[r2SCAN] CaMgPH (R-3m), under biaxial strain of -1% in the (11-20) plane: calculated smallest direct gap = 2.642 eV
[r²SCANh] Sc6InN7 (R-3): calculated smallest direct gap = 2.521 eV
[HSE06] Pb6SnSe7 (R-3m): calculated smallest direct gap = 0.591 eV
[HISS] Ga4PAs2Sb (P-42m): calculated smallest direct gap = 1.178 eV